First-principles data

The (100) surface plane of ScInP2O8 in I-4m2 (top layer 2 O, then ScInP2O4) was studied in DFT (r2SCAN), where its occupied surface-state level above the bulk VBM equals 0.34 eV, its energy separation of unfilled surface states below the conduction-band bottom equals 0.17 eV and its mean in-plane tensile surface stress equals 2.0 N/m. Within RPA+ on HSE06's orbitals, vacancy-assisted diffusion of substitutional Mg on Al sites in wurtzite aluminium nitride (-4 charge state) (remark: The guest and the vacancy have formal charges of one sign, so they may repel, and be kept together only by the definition; this method missed its lab check) is found to have a (0 0 1) in-plane migration barrier of 2.35 eV.